First-principles data

Formula	Space group	System	Method	WF [eV]
NbAuSe2	P63/mmc	(11-20) surface, 8.5 Å film	r²SCAN	4.46
Co1 Fe2 Ni2	R-3m	(10-11) facet, 8.6 Å thick film	BEEF-vdW	4.80